Simulation summary

[hybrid DFT (HSE06)] magnesium oxide (MgO), substitutional cadmium on the magnesium site (Cd_Mg), charge +1, spin 1/2, about D2h symmetry, nucleus: O with 5 Mg at 2.09 to 2.15 Å and 1 Cd at 2.17 Å, 3.04 Å from the atom with the most spin, mean of 2 alike: Fermi contact hyperfine coupling a_iso of ¹⁷O = -19.8 MHz, ¹⁷O anisotropic hfi parameter (A∥ − a)/2 = -26.7 MHz, C_Q(¹⁷O) = -4.38 MHz, η = 0.00, atomic spin population (Voronoi partitioning) = 0.159 electrons, atomic s spin population ρ_s (PAW sphere) = 0.004 electrons
[RPBE ΔSCF on r2SCAN+rVV10 geometries] bare Cu(111), Al atom (in C2H6Al; bonded to 2 C, and to 3 Cu of the surface) of the adsorbed product of the step AlHMe2 → AlMe2* + H*, coverage 1.14 per nm² (remark: its lab check passed, but had no case like this; its calibration, in a metal, may not carry over; the product may have lower forms): E_B(Al 2p3/2) (E_F = 0, calibrated to one experimental line) = 72.52 eV